Calculated properties

With HSE06 on r2SCAN geometries, we obtain for an O atom (bonded to 3 In; 3.36 Å from the defect) at an O vacancy (charge 0; the missing O was bonded to 3 In; nearest metals In at 1.6 Å, In at 2.2 Å, In at 2.6 Å, In at 2.8 Å and Ga at 3.0 Å) in In-Ga-O in the amorphous phase (In:Ga at. ratio 3:1) (remark: such values missed their lab check; a learned potential made the glass) a NQCC C_Q for ¹⁷O of 4.94 MHz. With r2SCAN meta-GGA, we obtain for B at the Mo(110)/β-Si3N4(0001) coincidence interface (area per solute 1.05 nm², supercell with 15:2 surface cells, rotation angle 19.5°, in-plane strains in Si3N4 of 3.6% and 1.5%) (remark: this method missed its lab check; an idealized interface, with no sites tried inside the Si3N4; the fracture surfaces are metastable) a Rice-Wang ΔW_sep per solute, solute retained on the cleaved Mo surface (< 0 embrittling) of 0.34 eV and a change in the Griffith work of interfacial separation due to the solute (solute on the Mo fracture surface) of 0.05 J/m^2.